Simulation summary

## Rh5In6 (space group Immm), Pb atom occupying an In lattice site (PbIn) (12-fold site), 8.33% Pb doping
r²SCAN results
density of states within about 0.4 eV of the Fermi level: 0.418 states/eV per atom

## Ca3LaY3Te8 (space group R-3m)
r2SCAN+D3(BJ)-ATM results
density of states within about 0.4 eV of the Fermi level: 0.321 states/eV per atom

## Ti5Se4 (space group I4/m), Li atom occupying a Ti lattice site (LiTi) (12-fold site), 4% Li doping
GGA-PBEsol results
density of states within about 0.4 eV of the Fermi level: 0.724 states/eV per atom

## MoSi3C4 (space group Pmm2)
r²SCAN results
density of states within about 0.4 eV of the Fermi level: 0.269 states/eV per atom